Calculated properties

WAuNi₂ [#119]
functional: HSE06 hybrid DFT
mean density of states in a window of roughly ±0.2 eV centred on E_F: 0.509 states/eV per atom
average band velocity magnitude at E_F: 4.084 10⁵ m/s

GdCu₂In [#225]
functional: LDA+U
mean density of states in a window of roughly ±0.2 eV centred on E_F: 0.334 states/eV per atom
average band velocity magnitude at E_F: 6.555 10⁵ m/s
spin polarization P close to the Fermi level: -19.51 %
maximum spin magnetic moment on a single atom: 7.078 μ_B

beta-WB [#63], +1% uniaxial strain along [001]
functional: DFT (PBEsol)
mean density of states in a window of roughly ±0.2 eV centred on E_F: 0.390 states/eV per atom
average band velocity magnitude at E_F: 6.719 10⁵ m/s
energy difference ΔE with respect to the unstrained lattice: 1.310 meV per atom
uniaxial stress (+ tensile, − compressive): 4.093 GPa

ordered ZrTiGe₀.₅Si₀.₅ [#99]
functional: DFT (PBEsol)
mean density of states in a window of roughly ±0.2 eV centred on E_F: 0.863 states/eV per atom

Ni₂Ge [#194], -1% biaxial strain in the (11-20) plane
functional: HISS
mean density of states in a window of roughly ±0.2 eV centred on E_F: 0.361 states/eV per atom
energy difference ΔE with respect to the unstrained lattice: 1.821 meV per atom
average in-plane normal stress (+ tensile, − compressive): -2.570 GPa

hexagonal Ni₃Sn, -0.8% biaxial strain in the (0001) plane
functional: vdW-DF3-opt1
mean density of states in a window of roughly ±0.2 eV centred on E_F: 0.570 states/eV per atom
energy difference ΔE with respect to the unstrained lattice: 1.863 meV per atom
average in-plane normal stress (+ tensile, − compressive): -2.765 GPa

TaPdGe [#187]
functional: DFT (PBEsol)
mean density of states in a window of roughly ±0.2 eV centred on E_F: 0.667 states/eV per atom
polycrystalline shear modulus in the Voigt-Reuss-Hill approximation: 66.00 GPa
aggregate Young's modulus Y (VRH): 178.9 GPa
elastic stiffness c11: 299.9 GPa
elastic stiffness c12: 209.8 GPa
elastic stiffness c13: 132.3 GPa

PdMn₇ [#225], -2% biaxial strain in the (001) plane
functional: HISS
mean density of states in a window of roughly ±0.2 eV centred on E_F: 0.390 states/eV per atom
spin polarization P close to the Fermi level: -13.88 %
maximum spin magnetic moment on a single atom: 3.772 μ_B